First-principles data

Compound; Symmetry; System; Method; Result
Sn3Ge7; I-4m2; -; r2SCAN+rVV10; density of states N(E) averaged over approximately EF ± 0.2 eV 0.065 states/eV per atom
La4GeSi3; Pmm2; +0.75% biaxial strain in the (001) plane; HISS; "density of states N(E) averaged over approximately EF ± 0.2 eV 0.641 states/eV per atom; energy difference ΔE with respect to the unstrained lattice 1.556 meV/atom; mean in-plane stress (negative in compression) 1.291 GPa"